Ru(0001), with a quarter layer of O in hcp hollows (2×2), reaction [C4H9S]* + HfCl4 → Cl* + [C4H9S]HfCl3* at a full inhibitor layer of butanethiol (bound by BuSH → C4H9S* + ½ H2; 5.7 per nm²), less one molecule per cell,, 1.76 nm² cell
functional: r²SCAN+rVV10
remark: the reference layer relaxed to a lower form
Bader charge of the reacting Ru atom at the transition state: 0.14 e
Bader charge of the reacting S atom at the transition state: -0.30 e
Bader charge of the reacting Hf atom at the transition state: 2.44 e
Bader charge of the reacting Cl atom at the transition state: -0.48 e